First-principles data

We ran r²SCAN+rVV10 on the band of the rock of CH3 bonded to N (mixed with the bend of CH bonded to two C and Hf; antisymmetric N-C stretch of CH3 bonded to N; the 2nd highest in wavenumber of 3 such; 8 modes per cell) at the reacting site after the step HfCp(NMe2)3 → Hf(C5H5)(NMe2)2* + NMe2* on bare Si(100), with buckled dimers (p(2×2)) (1.2 nm² cell) (remark: the product may have lower forms) and found that its ω_harm (lowest mode of the band) is 1083 1/cm and its harmonic wave number of the uppermost mode in the band is 1173 1/cm.